[SOGGA] Pb5S4Te in R-3m, -1% biaxial strain in the (11-20) plane: calculated minimum direct energy gap = 0.318 eV
[PBEsol+SOC] stannite Cu2CdSiTe4 in I-42m (remark: doubtful: the gap is so narrow that the bands may be crossed or inverted): calculated minimum direct energy gap = 0.132 eV